With r2SCAN, we obtain for MgFe12Sn12 (P6/mmm) a density of 7.89 g/cm³, a cohesive energy of 3.79 eV/atom and a states at Fermi level of 0.373 per eV per atom.
With PBEsol, we obtain for hexagonal Hf7N (P63/mmc) a density of 13.66 g/cm³, an energy above competing phases of 44 meV/atom and a states at Fermi level of 0.79 per eV per atom.
Calculations on rhombohedral Ti6TlB11 (R-3m) with PBEsol yield a density of 5.98 g/cm³, an energy above competing phases of 21 meV/atom and a states at Fermi level of 0.21 per eV per atom.
Calculations on monoclinic CuSi17As3 (Pm) (no spin) with r2SCAN yield a density of 2.92 g/cm³, a cohesive energy of 4.34 eV/atom and a states at Fermi level of 0.018 per eV per atom.
With r2SCAN+rVV10, we obtain for monoclinic B3AsP2 (Cc) a density of 3.83 g/cm³, an energy above competing phases of 9 meV/atom and a cohesive energy of 5.21 eV/atom.
With r2SCAN, we obtain for rhombohedral Sc8Zr4Ti8N19 (R-3m) a density of 5.32 g/cm³, an energy above competing phases of 47 meV/atom, a cohesive energy of 6.70 eV/atom and a states at Fermi level of 0.33 per eV per atom.
With r2SCAN, we obtain for Ba4La2Cu4Ta2O17 (P4/mmm) a density of 7.48 g/cm³, an energy above competing phases of 8 meV/atom, a cohesive energy of 5.88 eV/atom and a states at Fermi level of 0.07 per eV per atom.
Calculations on orthorhombic LiGeO2F (Pnma) with r2SCAN+rVV10 yield a density of 4.96 g/cm³, an energy above competing phases of 43 meV/atom and a cohesive energy of 4.83 eV/atom.
With PBEsol, we obtain for WMo (Cmme) a density of 14.97 g/cm³, an energy above competing phases of 11 meV/atom and a states at Fermi level of 0.51 per eV per atom.
When Mg2Sn (Fm-3m) is measured, the density is 3.66 g/cm³ (300 K). Calculations on antifluorite dimagnesium stannide (Fm-3m) with r2SCAN yield a density of 3.60 g/cm³, an energy above competing phases of -65 meV/atom and a cohesive energy of 2.49 eV/atom.
With r2SCAN, we obtain for rhombohedral LaCuO3 (R-3c) a density of 7.24 g/cm³ and a cohesive energy of 5.54 eV/atom.
With r2SCAN+rVV10, we obtain for trigonal CsRb2As2Cl9 (P-3m1) a density of 3.25 g/cm³, an energy above competing phases of -1 meV/atom and a cohesive energy of 3.03 eV/atom.
Calculations on Sn4B2O11 (P2) with r2SCAN yield a density of 5.71 g/cm³, an energy above competing phases of 47 meV/atom and a cohesive energy of 5.35 eV/atom.
With r2SCAN, we obtain for monoclinic Ir2Ga (P2/m) a density of 17.89 g/cm³, an energy above competing phases of 32 meV/atom, a cohesive energy of 5.96 eV/atom and a states at Fermi level of 0.44 per eV per atom.
Experimentally, KGaAs2O7 (P-1) has a density of 4.065 g/cm³ (triclinic, calculated from X-ray cell). Calculations on triclinic KGaAs2O7 (P-1) with r2SCAN yield a density of 4.04 g/cm³, an energy above competing phases of -25 meV/atom and a cohesive energy of 4.35 eV/atom.
Measurements on V2O5 (Pmmn) find a density of 3.35 g/cm³ (298 K). With r2SCAN+U, we obtain for monoclinic divanadium pentoxide (P21/c) a density of 3.22 g/cm³ and an energy above competing phases of 15 meV/atom.
With r2SCAN, we obtain for NbReSi (P-62m) a density of 11.45 g/cm³, an energy above competing phases of 9 meV/atom, a cohesive energy of 6.78 eV/atom and a states at Fermi level of 0.70 per eV per atom.
Calculations on cubic B8SbAs7 (F-43m) with r2SCAN yield a density of 5.34 g/cm³, an energy above competing phases of 105 meV/atom and a cohesive energy of 4.53 eV/atom.
Calculations on rhombohedral NaTi3O2N2 (R-3m) with r2SCAN yield a density of 4.72 g/cm³, an energy above competing phases of 13 meV/atom, a cohesive energy of 6.14 eV/atom and a states at Fermi level of 0.38 per eV per atom.
With r2SCAN, we obtain for monoclinic Ti2BN (P21/m) a density of 4.87 g/cm³, an energy above competing phases of 31 meV/atom, a cohesive energy of 6.52 eV/atom and a states at Fermi level of 0.37 per eV per atom.
Calculations on FeGaAlSe4 (I-4) with r2SCAN yield a density of 4.54 g/cm³, an energy above competing phases of 15 meV/atom and a cohesive energy of 3.74 eV/atom.
With r2SCAN, we obtain for hexagonal IrZn (P-6m2) a density of 15.45 g/cm³, an energy above competing phases of 20 meV/atom, a cohesive energy of 4.49 eV/atom and a states at Fermi level of 0.37 per eV per atom.
Calculations on orthorhombic NbNi2 (Immm) with revTPSS yield a density of 9.20 g/cm³ and a states at Fermi level of 0.72 per eV per atom.
With r2SCAN, we obtain for triclinic Li5W3O11(OH) (P-1) a density of 4.78 g/cm³ and a cohesive energy of 5.53 eV/atom.